Simulation summary

Within r2SCAN+rVV10, a free-standing (110) film of 8 cation layers cut from monoclinic (P21/c) HfO2 (with 3 × (O replaced by NH) on each face per 38 Å² cell) (remark: not checked against measurements) is found to have a change from the bulk in the spacing between cation layers 1 and 2 (counted from the surface, mean of both faces) of -10.3 %, a change from the bulk in the spacing between cation layers 2 and 3 (counted from the surface, mean of both faces) of 2.0 %, a change from the bulk in the spacing between cation layers 3 and 4 (counted from the surface, mean of both faces) of -2.4 % and a change from the bulk in the spacing between cation layers 4 and 5 (counted from the surface, mean of both faces) of 1.4 %.